{"formula": "clean Si(001)-2×1, with its top layer of P", "case": "neutral In atom on Si's site, 2.36 nm² cell", "xc": "HSE06-D3(BJ)//r2SCAN+rVV10", "remark": "r2SCAN+rVV10 missed its lab check; its electronic state is in doubt", "E(layer 2) − E(layer 9), negative if favorable [eV]": -1.35, "segregation energy from the ninth atomic layer to the third atomic layer (between the dimer rows), negative if favorable [eV]": -0.84, "surface segregation energy from the 9th to the 4th atomic layer (below a dimer row), negative if favored [eV]": 0.31}
{"formula": "clean Si(001)-2×1, strained by +1.5% in its plane", "case": "neutral Te atom on Si's site, 2.44 nm² cell", "xc": "RPBE//r2SCAN+rVV10", "remark": "r2SCAN+rVV10 missed its lab check; may include the trapping of the dopant's carrier", "layer-9-to-layer-2 segregation energy, negative values favour segregation [eV]": -1.15, "segregation energy to the 6th atomic layer from the 9th (negative = energetically favored) [eV]": -0.35}
{"formula": "clean Si(001)-2×1, calculated in a cell of four dimers", "case": "neutral C atom on Si's site, simulation cell of area 1.18 nm²", "xc": "RPBE//r2SCAN+rVV10", "remark": "r2SCAN+rVV10 missed its lab check", "E(layer 2) − E(layer 9), negative if favorable [eV]": -0.24}